Simulation summary

SnSSe (C2/m), 2D sheet, 2 layers by PBEsol+D3 -> hole effective mass (harmonic mean over directions) 0.525 m_0
α-GeTe (R3m) by DFT-PBEsol (remark: doubtful: it includes the strain energy of another functional's geometry) -> E_form -0.1 eV/atom [observed: formation enthalpy -7.8 kcal/mol (298 K)]
ordered Sc0.5In0.25Ga0.25N (010) (P21/m), 6.3 Å film by DFT-r2SCAN (remark: doubtful: it includes the strain energy of another functional's geometry) -> surface energy 2.1 J m-2
InBNSb (P3m1) by DFT-PBEsol -> E_form 0.1 eV/atom
rocksalt ScP (110), 5.6 Å film by DFT-PBEsol -> mean nearest-neighbor separation 2.583 Å, film thickness (nucleus to nucleus) 3.927 Å, minimum interatomic distance 2.532 Å
Be2BiI (P3m1), (11-20) surface, 4.1 Å film by HSE06+D3(BJ) (remark: doubtful: the cells may differ in a second way, such as a distortion that only some of them made, so their differences needn't come from the stated change) -> calculated bandgap energy 2.9 eV
TiNbRu2 (Fm-3m), neutral Nb monovacancy (V_Nb), 32-atom cell by PW91 -> electronic DOS in a window of about ±0.4 eV centered on the Fermi energy 0.569 states/eV per atom
Ru3Ir5 (Amm2), neutral Ru monovacancy (V_Ru) (site 2 of 3), 32-atom cell, Ir-rich by optB88-vdW (remark: doubtful: it includes the strain energy of another functional's geometry) -> energy of formation 1.5 eV